Simulation summary

Formula & Symmetry & Method & Hill shear modulus [GPa] & Young's modulus E in the Hill approximation [GPa] & C$_{11}$ [GPa] & C$_{12}$ [GPa] & C$_{13}$ [GPa] & C$_{33}$ [GPa] \\
\hline
BiSbSeTe$_{2}$ & R3m & PET-OMAD-S+D3(BJ) (machine-learned potential) & 25.88 & 66.00 & 78.25 & 25.26 & 40.11 & 74.06 \\